{"formula": "Tb2Mn2O7", "sg": "Fd-3m", "xc": "PBE+U", "average volume per atom [Å^3/atom]": 12}
{"formula": "Ag1 Cu2 Sn1", "sg": "No. 216", "xc": "DFT (PBE)", "average volume per atom [Å^3/atom]": 16}
{"formula": "PtNi3Si8", "sg": "P4/mmm", "xc": "DFT (PBE)", "average volume per atom [Å^3/atom]": 14}
{"formula": "Li1 Mn1", "sg": "No. 221", "xc": "PET-OMat-S (machine-learned potential)", "average volume per atom [Å^3/atom]": 15}